{"formula": "PbZnSTe", "sg": "P4/mmm, No. 123", "case": "under 1 GPa pressure", "xc": "WC", "electronic density of states near the Fermi level (within about 0.2 eV) [states/eV per atom]": 0.360, "mean magnitude of the group velocity on the Fermi surface [10⁵ m/s]": 5.460}